barium gold silicide (BaAu3Si) (I4mm, tetragonal); AM05; V/N 22 Å³/atom